Simulation summary

r2SCAN-D4//ωB97X-D3(BJ) gives the gas-phase dissociative electron attachment e⁻ + InEt2(hmds) → InEt2 + hmds⁻ (hmds: bis(trimethylsilyl)amido) (remark: not checked against measurements) a thermodynamic energy threshold E_thr at 0 K of 0.92 eV.